Simulation summary

[r2SCANh] rhombohedral CaMgTe₂ (calcium magnesium telluride) (R3̄m, No. 166): volume = 29.2 Å3/atom